Calculated properties

Ra₂SiO₄ (P2₁3)
functional: r²SCAN
mass that the first step takes up from ice: 13.2 %